Calculated properties

## Ru (0001), bare, reaction Ru(EtCp)2 → C14H17Ru* + H* (by C-H scission; Ru(EtCp)2 = bis(ethylcyclopentadienyl)ruthenium) at a full inhibitor layer of imidazole (bound by imidazole → C3H3N2* + ½ H2; 4.4 per nm²), 1.57 nm² cell
r²SCAN+rVV10 results
remark: the inhibitors move aside, over an unknown barrier
reacting C-H distance at the transition state: 1.50 Å
reacting H-Ru distance at the transition state: 1.66 Å
reacting C-Ru distance at the transition state: 2.42 Å